Computed values

r2SCAN meta-GGA predicts that an indium substitutional on zinc (In_Zn) (site 1 of 3) in ordered Mg₀.₄Zn₀.₆Se₀.₄Te₀.₆ (space group Cm, No. 8) (substituted fraction x = 1/9) has a lattice constant a of 7.460 Å, a lattice constant b of 4.304 Å, a lattice constant c of 17.94 Å, a mean distance from the doped site to its 4 nearest neighbours of 2.918 Å and a change in volume per atom of 2.569 %.